Calculated properties

According to r2SCAN, Ti3FeRh4 (space group C2/m) has a mean Bader effective charge QB of Ti of 1.50 e, a mean Bader effective charge QB of Fe of 0.30 e and a mean Bader effective charge QB of Rh of -1.20 e.

According to r2SCAN+rVV10, YSb2 (space group Cmce) has a mean Bader effective charge QB of Y of 1.68 e and a mean Bader effective charge QB of Sb of -0.84 e.

According to r2SCAN, alpha-samarium metaborate has a mean Bader effective charge QB of Sm of 2.33 e, a mean Bader effective charge QB of B of 2.44 e and a mean Bader effective charge QB of O of -1.61 e.

According to r2SCAN, Ba3Cu3Zn8 (space group Immm) has a mean Bader effective charge QB of Ba of 1.19 e, a mean Bader effective charge QB of Cu of -0.45 e and a mean Bader effective charge QB of Zn of -0.28 e.

According to r2SCAN, CaZn7Al5 (space group Imm2) has a mean Bader effective charge QB of Ca of 1.34 e, a mean Bader effective charge QB of Zn of -0.57 e and a mean Bader effective charge QB of Al of 0.53 e.

According to r2SCAN, CaPd4In2Al (space group R-3m) has a mean Bader effective charge QB of Ca of 1.39 e, a mean Bader effective charge QB of Pd of -0.98 e, a mean Bader effective charge QB of In of 0.42 e and a mean Bader effective charge QB of Al of 1.70 e.

At the r2SCAN+rVV10 level, LiBa2GeH (space group P21/m) shows a mean Bader effective charge QB of Li of 0.85 e, a mean Bader effective charge QB of Ba of 1.13 e, a mean Bader effective charge QB of Ge of -2.30 e and a mean Bader effective charge QB of H of -0.81 e.

At the r2SCAN level, Ca4AlTi3Si4O19F (space group P-1) shows a mean Bader effective charge QB of Ca of 1.64 e, a mean Bader effective charge QB of Al of 2.62 e, a mean Bader effective charge QB of Ti of 2.40 e, a mean Bader effective charge QB of Si of 3.31 e, a mean Bader effective charge QB of O of -1.51 e and a mean Bader effective charge QB of F of -0.91 e.

According to r2SCAN, Ti3Pd2Zn (space group Pmmm) has a mean Bader effective charge QB of Ti of 1.16 e, a mean Bader effective charge QB of Pd of -1.33 e and a mean Bader effective charge QB of Zn of -0.82 e.

At the r2SCAN level, CdRhF6 (space group R-3) shows a mean Bader effective charge QB of Cd of 1.57 e, a mean Bader effective charge QB of Rh of 2.05 e and a mean Bader effective charge QB of F of -0.60 e.

According to r2SCAN, La2Rh3GaGe4 (space group P-4m2) has a mean Bader effective charge QB of La of 1.57 e, a mean Bader effective charge QB of Rh of -0.89 e, a mean Bader effective charge QB of Ga of 0.11 e and a mean Bader effective charge QB of Ge of -0.14 e.

According to r2SCAN, MoPd2Cu (space group P4/mmm) has a mean Bader effective charge QB of Mo of 0.72 e, a mean Bader effective charge QB of Pd of -0.44 e and a mean Bader effective charge QB of Cu of 0.17 e.

At the r2SCAN level, RbMgGaF6 (space group Imma) shows a mean Bader effective charge QB of Rb of 0.94 e, a mean Bader effective charge QB of Mg of 1.80 e, a mean Bader effective charge QB of Ga of 2.21 e and a mean Bader effective charge QB of F of -0.83 e.

According to r2SCAN, LaY15O24 (space group C2) has a mean Bader effective charge QB of La of 2.09 e, a mean Bader effective charge QB of Y of 2.21 e and a mean Bader effective charge QB of O of -1.47 e.

At the r2SCAN level, Sb3O4F (space group Cc) shows a mean Bader effective charge QB of Sb of 1.99 e, a mean Bader effective charge QB of O of -1.30 e and a mean Bader effective charge QB of F of -0.80 e.

At the r2SCAN+U level, Fe3CrSb2(PO4)6 (space group R3) shows a mean Bader effective charge QB of Fe of 2.06 e, a mean Bader effective charge QB of Cr of 2.05 e, a mean Bader effective charge QB of Sb of 2.11 e, a mean Bader effective charge QB of P of 3.89 e and a mean Bader effective charge QB of O of -1.49 e.